tetragonal TaAu₂CuTe₄ (P4̄2m, no. 111) (temperature: 600, bands: hse06, carriers: electrons, doping: 19) was studied in AMSET without the carriers' screening of phonons (r2SCAN's bands fitted to HSE06's, with spin-orbit coupling), where its AMSET-predicted Seebeck coefficient α at 600 K for 10¹⁹ cm⁻³ electron doping equals -493 μV K⁻¹, its AMSET power factor at 600 K and optimal electron doping equals 22.5 μW/(cm K²), its maximum n-type power factor along the best axis at 600 K (AMSET) equals 37.1 μW/(cm K²), its n-type power factor anisotropy at 600 K (AMSET, best-axis peak over worst-axis value at the same doping) equals 2.5 and its maximum n-type thermoelectric figure of merit at 600 K for an assumed κL equals 0.96. orthorhombic PdCuSe₂Cl (Pnma, no. 62) (temperature: 600, bands: hse06, carriers: electrons, doping: 19) was studied in AMSET without the carriers' screening of phonons (r2SCAN's bands fitted to HSE06's, with spin-orbit coupling), where its AMSET-predicted Seebeck coefficient α at 600 K for 10¹⁹ cm⁻³ electron doping equals -464 μV K⁻¹, its AMSET power factor at 600 K and optimal electron doping equals 17.3 μW/(cm K²), its maximum n-type power factor along the best axis at 600 K (AMSET) equals 27.2 μW/(cm K²), its n-type power factor anisotropy at 600 K (AMSET, best-axis peak over worst-axis value at the same doping) equals 2.7 and its maximum n-type thermoelectric figure of merit at 600 K for an assumed κL equals 0.78. hexagonal SnCsSb (P6₃mc, no. 186) (temperature: 600, bands: hse06, carriers: electrons, doping: 19) was studied in AMSET without the carriers' screening of phonons (r2SCAN's bands fitted to HSE06's, with spin-orbit coupling), where its AMSET-predicted Seebeck coefficient α at 600 K for 10¹⁹ cm⁻³ electron doping equals -158 μV K⁻¹, its AMSET power factor at 600 K and optimal electron doping equals 24.6 μW/(cm K²), its maximum n-type power factor along the best axis at 600 K (AMSET) equals 34.8 μW/(cm K²), its n-type power factor anisotropy at 600 K (AMSET, best-axis peak over worst-axis value at the same doping) equals 6.8 and its maximum n-type thermoelectric figure of merit at 600 K for an assumed κL equals 0.33. monoclinic Au₂SbAsTe₂ (Cc, no. 9) (temperature: 600, bands: hse06, carriers: electrons, doping: 19) was studied in AMSET without the carriers' screening of phonons (r2SCAN's bands fitted to HSE06's, with spin-orbit coupling), where its AMSET-predicted Seebeck coefficient α at 600 K for 10¹⁹ cm⁻³ electron doping equals -347 μV K⁻¹, its AMSET power factor at 600 K and optimal electron doping equals 171.7 μW/(cm K²), its maximum n-type power factor along the best axis at 600 K (AMSET) equals 285.8 μW/(cm K²), its n-type power factor anisotropy at 600 K (AMSET, best-axis peak over worst-axis value at the same doping) equals 2.7 and its maximum n-type thermoelectric figure of merit at 600 K for an assumed κL equals 2.62. Within AMSET without the carriers' screening of phonons (r2SCAN's bands fitted to HSE06's, with spin-orbit coupling), AgCu2TaTe4 (P-42m) (temperature: 600, bands: hse06, carriers: electrons, doping: 19) is found to have an AMSET-predicted Seebeck coefficient α at 600 K for 10¹⁹ cm⁻³ electron doping of -478 μV K⁻¹, an AMSET power factor at 600 K and optimal electron doping of 23.8 μW/(cm K²), a maximum n-type power factor along the best axis at 600 K (AMSET) of 27.8 μW/(cm K²), an n-type power factor anisotropy at 600 K (AMSET, best-axis peak over worst-axis value at the same doping) of 1.7 and a maximum n-type thermoelectric figure of merit at 600 K for an assumed κL of 0.91. Within AMSET without the carriers' screening of phonons (r2SCAN's bands fitted to HSE06's, with spin-orbit coupling), tetragonal digallium pentatelluride (I4/m, no. 87) (temperature: 600, bands: hse06, carriers: electrons, doping: 19) is found to have an AMSET-predicted Seebeck coefficient α at 600 K for 10¹⁹ cm⁻³ electron doping of -356 μV K⁻¹, an AMSET power factor at 600 K and optimal electron doping of 31.5 μW/(cm K²), a maximum n-type power factor along the best axis at 600 K (AMSET) of 42.9 μW/(cm K²), an n-type power factor anisotropy at 600 K (AMSET, best-axis peak over worst-axis value at the same doping) of 1.7 and a maximum n-type thermoelectric figure of merit at 600 K for an assumed κL of 1.07. Within AMSET without the carriers' screening of phonons (r2SCAN's bands fitted to HSE06's, with spin-orbit coupling), trigonal CdBiI₂ (P3̄m1, no. 164) (temperature: 600, bands: hse06, carriers: electrons, doping: 19) is found to have an AMSET-predicted Seebeck coefficient α at 600 K for 10¹⁹ cm⁻³ electron doping of -160 μV K⁻¹, an AMSET power factor at 600 K and optimal electron doping of 9.8 μW/(cm K²), a maximum n-type power factor along the best axis at 600 K (AMSET) of 14.5 μW/(cm K²), an n-type power factor anisotropy at 600 K (AMSET, best-axis peak over worst-axis value at the same doping) of 23.5 and a maximum n-type thermoelectric figure of merit at 600 K for an assumed κL of 0.40. Within AMSET without the carriers' screening of phonons (r2SCAN's bands fitted to HSE06's, with spin-orbit coupling), orthorhombic AuNa₂Sb (Cmcm, no. 63) (temperature: 600, bands: hse06, carriers: electrons, doping: 19) is found to have an AMSET-predicted Seebeck coefficient α at 600 K for 10¹⁹ cm⁻³ electron doping of -296 μV K⁻¹, an AMSET power factor at 600 K and optimal electron doping of 19.4 μW/(cm K²), a maximum n-type power factor along the best axis at 600 K (AMSET) of 44.1 μW/(cm K²), an n-type power factor anisotropy at 600 K (AMSET, best-axis peak over worst-axis value at the same doping) of 7.0 and a maximum n-type thermoelectric figure of merit at 600 K for an assumed κL of 0.68.